Simulation summary

Calculations on Ta3Bi5 (P21/m, #11) with r2SCAN+rVV10 yield a formation energy of 0.02 eV/atom.
Calculations on TiWN3 (R32, #155) with r2SCAN yield a formation energy of -0.90 eV/atom.
Calculations on CoCrF7 (C2/m, #12) with r2SCAN+U+rVV10 yield a formation energy of -2.35 eV/atom.
Calculations on TiFeCoSi (Fm-3m, #225) with r2SCAN yield a formation energy of -0.57 eV/atom.
Calculations on RhZn3Sb3 (P21/m, #11) with r2SCAN+rVV10 yield a formation energy of -0.16 eV/atom.
Calculations on TiTaO3 (P1) with r2SCAN+U yield a formation energy of -2.90 eV/atom.
Calculations on Nb4Fe3CoSb4 (P-43m) with r2SCAN yield a formation energy of -0.24 eV/atom.
Calculations on Zr5W6B6 (P21/m, #11) (spin-restricted) with r2SCAN yield a formation energy of -0.50 eV/atom.
Calculations on La3NbS5 (Amm2, #38) with r2SCAN+rVV10 yield a formation energy of -2.20 eV/atom.
Calculations on Ti2Zn3Si (P4mm, #99) with r2SCAN yield a formation energy of -0.29 eV/atom.
Calculations on Mg2HfAs (P2/m, #10) with r2SCAN+rVV10 yield a formation energy of -0.51 eV/atom.
Calculations on PtZrIrS5 (R-3m, #166) with r2SCAN+rVV10 yield a formation energy of -0.83 eV/atom.
Calculations on Cr3ZnB (P4mm, #99) with r2SCAN yield a formation energy of 0.24 eV/atom.
With r2SCAN+rVV10, we obtain for Zn3AlSb3 (P3, #143) a formation energy of -0.05 eV/atom.
Calculations on CuScO(AsO4) (Pnma, #62) with r2SCAN+U yield a formation energy of -2.10 eV/atom.
Calculations on V6SnSb (Pm-3, #200) with r2SCAN yield a formation energy of -0.20 eV/atom.
With r2SCAN+rVV10, we obtain for BiMo2O7(O3) (P21/m) a formation energy of -1.48 eV/atom.
Calculations on ZnBe3MoN4 (R3m, #160) with r2SCAN yield a formation energy of -0.83 eV/atom.
Calculations on NiBTe3 (R-3, #148) with r2SCAN yield a formation energy of -0.07 eV/atom.
With r2SCAN+U, we obtain for LuV2O6 (P-1) a formation energy of -2.87 eV/atom.
With r2SCAN+rVV10, we obtain for YScF6 (Pmn21, #31) a formation energy of -4.40 eV/atom.
With r2SCAN+rVV10, we obtain for KNbMoO6 (Cc, #9) a formation energy of -2.52 eV/atom.
Calculations on Ti2ReIr (Cmcm) with r2SCAN yield a formation energy of -0.84 eV/atom.
With r2SCAN+rVV10, we obtain for GeIr2O7 (P2/m) a formation energy of -1.01 eV/atom.
With r2SCAN, we obtain for Zr3N (Cmmm, #65) a formation energy of -1.04 eV/atom.
With r2SCAN, we obtain for FeNi2Ge3 (Pnma, #62) a formation energy of -0.14 eV/atom.
Calculations on HfAuGa (F-43m, #216) with r2SCAN yield a formation energy of -0.58 eV/atom.
With HSE06, we obtain for CuFeRh2O5 (P-6m2, #187) a formation energy of -1.08 eV/atom.
Calculations on Pd6Cu2Au (P42/mnm, #136) with r2SCAN yield a formation energy of -0.07 eV/atom.
Calculations on LiAg6Ni4O12 (P2/m) with r2SCAN yield a formation energy of -0.70 eV/atom.
With r2SCAN+U, we obtain for NiCoScF7 (Pna21, #33) a formation energy of -3.09 eV/atom.
Calculations on Cr6PdGa4 (I4/mmm, #139) with r2SCAN yield a formation energy of -0.15 eV/atom.